Computed values

At the PBEsol on HSE06 geometries level, N on O's site next to Sn on Hf's site in monoclinic HfO2 (P21/c) (charge 0, spin 1/2, on the O site with 3 Hf at a mean 2.08 Å, about C1 symmetry, nucleus: O with 3 Hf at 2.03 to 2.14 Å, 2.87 Å from the atom with the most spin) (remark: this charge is never the stable one) shows an isotropic part of the ¹⁷O hyperfine tensor of -5.62 MHz, an A_dip(¹⁷O) (A∥ = A_iso + 2A_dip) of -6.00 MHz, an electric quadrupole interaction constant eQV_zz/h of O-17 of -0.71 MHz and a local spin population from Voronoi analysis of 0.038 electrons.
At the PBEsol on HSE06 geometries level, the La_Hf defect in HfSiO4 (hafnium(IV) silicate) (I41/amd) (charge 0, spin 1/2, about C1 symmetry, nucleus: O with 1 Si at 1.66 Å and 2 Hf at 2.18 to 2.29 Å, 2.25 Å from the atom with the most spin) (remark: the defect's images may have set the spin's place) shows an isotropic part of the ¹⁷O hyperfine tensor of -33.5 MHz, an A_dip(¹⁷O) (A∥ = A_iso + 2A_dip) of -48.0 MHz, an electric quadrupole interaction constant eQV_zz/h of O-17 of 3.37 MHz and a local spin population from Voronoi analysis of 0.301 electrons.
According to HSE06, the Fe_Ga–Al_Ga complex in beta-gallium sesquioxide (C2/m) (charge +1, spin 2, on the Ga site with 6 O at a mean 2.00 Å and the Ga site with 6 O at a mean 2.00 Å, about C1 symmetry, nucleus: O with 1 Fe at 1.89 Å and 3 Ga at 1.91 to 2.18 Å, 1.89 Å from the atom with the most spin) (remark: the ground state is unsure) has an isotropic part of the ¹⁷O hyperfine tensor of -3.85 MHz, an A_dip(¹⁷O) (A∥ = A_iso + 2A_dip) of 3.63 MHz, an electric quadrupole interaction constant eQV_zz/h of O-17 of -4.41 MHz, an EFG asymmetry parameter η of 0.80, a local spin population from Voronoi analysis of -0.049 electrons and a PAW-sphere s spin population of the atom of 0.001 electrons.
At the r2SCAN on HSE06 geometries level, Os on Al's site in alpha-Al2O3 (R-3c) (charge -2, spin 1/2, about C1 symmetry, nucleus: O with 3 Al at 1.74 to 1.89 Å and 1 Os at 2.39 Å, 2.39 Å from the atom with the most spin) (remark: this charge is never the stable one; in a test radical the isotropic part was over 25% off the all-electron value) shows an isotropic part of the ¹⁷O hyperfine tensor of -158 MHz and an A_dip(¹⁷O) (A∥ = A_iso + 2A_dip) of -21.3 MHz.
At the HSE06 level, the N_O–Ga_Mg complex in rock-salt magnesium monoxide (charge +1, spin 1/2, about C2v symmetry, nucleus: O with 6 Mg at 2.10 to 2.14 Å, 2.92 Å from the atom with the most spin, mean of 2 alike) shows an isotropic part of the ¹⁷O hyperfine tensor of -11.5 MHz, an A_dip(¹⁷O) (A∥ = A_iso + 2A_dip) of -8.37 MHz, an electric quadrupole interaction constant eQV_zz/h of O-17 of -0.90 MHz, an EFG asymmetry parameter η of 0.32, a local spin population from Voronoi analysis of 0.048 electrons and a PAW-sphere s spin population of the atom of 0.002 electrons.
At the PBEsol on HSE06 geometries level, the Vac_Y–Zr_Y complex in cubic yttrium sesquioxide (Ia-3) (charge -1, spin 1/2, on the Y site with 6 O at a mean 2.28 Å and the Y site with 6 O at a mean 2.28 Å, about C1 symmetry, nucleus: O with 3 Y at 2.28 to 2.40 Å, with the most spin) (remark: this charge is never the stable one) shows an isotropic part of the ¹⁷O hyperfine tensor of -20.0 MHz, an A_dip(¹⁷O) (A∥ = A_iso + 2A_dip) of -87.2 MHz, an electric quadrupole interaction constant eQV_zz/h of O-17 of -10.5 MHz and a local spin population from Voronoi analysis of 0.618 electrons.
At the DD-PBE0 on HSE06 geometries level, the Rh_Hf defect in ordered Hf0.5Zr0.5O2 (Pc) (polar orthorhombic phase, Hf and Zr in alternate (001) planes, charge -2, spin 1/2, about C1 symmetry, nucleus: O with 2 Zr at 1.96 to 2.05 Å and 1 Rh at 2.26 Å, 2.26 Å from the atom with the most spin) shows an isotropic part of the ¹⁷O hyperfine tensor of -64.3 MHz, an A_dip(¹⁷O) (A∥ = A_iso + 2A_dip) of -14.1 MHz, an electric quadrupole interaction constant eQV_zz/h of O-17 of -1.71 MHz and a local spin population from Voronoi analysis of 0.088 electrons.
According to HSE06, the Sc_Zr–Nb_Zr complex in monoclinic zirconium(IV) oxide (P21/c) (charge +1, spin 1/2, about C1 symmetry, nucleus: O with 3 Zr at 2.06 to 2.23 Å, 2.61 Å from the atom with the most spin) (remark: a lower, rearranged state exists) has an isotropic part of the ¹⁷O hyperfine tensor of -16.4 MHz, an A_dip(¹⁷O) (A∥ = A_iso + 2A_dip) of -13.8 MHz, an electric quadrupole interaction constant eQV_zz/h of O-17 of -1.81 MHz, an EFG asymmetry parameter η of 0.69, a local spin population from Voronoi analysis of 0.080 electrons and a PAW-sphere s spin population of the atom of 0.003 electrons.
At the r2SCAN on HSE06 geometries level, Pd on Zn's site in wurtzite ZnO (P63mc) (charge +2, spin 1, about C3v symmetry, nucleus: O with 4 Zn at 1.94 to 1.98 Å, 4.97 Å from the atom with the most spin, mean of 6 alike) (remark: in a test radical the isotropic part was over 25% off the all-electron value) shows an isotropic part of the ¹⁷O hyperfine tensor of -1.91 MHz and an A_dip(¹⁷O) (A∥ = A_iso + 2A_dip) of -1.50 MHz.
At the PBEsol on HSE06 geometries level, the N_O–N_O complex in anatase (titanium(IV) oxide) (charge -1, spin 1/2, about C1 symmetry, nucleus: O with 3 Ti at 1.93 to 1.99 Å, 2.76 Å from the atom with the most spin) (remark: this charge is never the stable one) shows an isotropic part of the ¹⁷O hyperfine tensor of -6.71 MHz, an A_dip(¹⁷O) (A∥ = A_iso + 2A_dip) of -5.81 MHz, an electric quadrupole interaction constant eQV_zz/h of O-17 of -0.75 MHz and a local spin population from Voronoi analysis of 0.038 electrons.
At the r2SCAN on HSE06 geometries level, the O_C–Al_Si complex in 4H-carborundum (4H polytype, charge 0, spin 1/2, on the hexagonal site of C and the quasi-cubic site of Si, about C1 symmetry, nucleus: O with 2 Si at 1.77 to 1.78 Å and 1 Al at 1.94 Å, part of the defect, 2.58 Å from the atom with the most spin) (remark: in a test radical the isotropic part was over 25% off the all-electron value) shows an isotropic part of the ¹⁷O hyperfine tensor of -169 MHz and an A_dip(¹⁷O) (A∥ = A_iso + 2A_dip) of -9.33 MHz.
According to HSE06, the H_i–F_O complex in zircon (ZrSiO4) (charge -1, spin 1/2, about C1 symmetry, nucleus: O with 1 Si at 1.61 Å and 2 Zr at 2.19 Å, 2.19 Å from the atom with the most spin, the higher in isotropic coupling's size of 2 such) has an isotropic part of the ¹⁷O hyperfine tensor of 4.88 MHz, an A_dip(¹⁷O) (A∥ = A_iso + 2A_dip) of -1.52 MHz, a local spin population from Voronoi analysis of 0.033 electrons, a PAW-sphere s spin population of the atom of -0.001 electrons and an integrated p spin density inside the atomic PAW sphere of 0.001 electrons.
According to r2SCAN on HSE06 geometries, Hf on La's site next to Zr on La's site in hexagonal La2O3 (P-3m1) (charge +1, spin 1/2, about Cs symmetry, nucleus: O with 1 Zr at 2.07 Å and 3 La at 2.40 to 2.44 Å, 2.07 Å from the atom with the most spin, mean of 2 alike) (remark: this charge is never the stable one; in a test radical the isotropic part was over 25% off the all-electron value) has an isotropic part of the ¹⁷O hyperfine tensor of -5.30 MHz and an A_dip(¹⁷O) (A∥ = A_iso + 2A_dip) of -4.69 MHz.
At the DD-PBE0 on HSE06 geometries level, the Ru_Sn defect in rutile tin(IV) oxide (charge +1, spin 3/2, about D2h symmetry, nucleus: O with 3 Sn at 2.06 to 2.07 Å, 4.25 Å from the atom with the most spin, mean of 8 alike) shows an isotropic part of the ¹⁷O hyperfine tensor of -0.35 MHz, an A_dip(¹⁷O) (A∥ = A_iso + 2A_dip) of -0.29 MHz, an electric quadrupole interaction constant eQV_zz/h of O-17 of 6.65 MHz and a local spin population from Voronoi analysis of 0.003 electrons.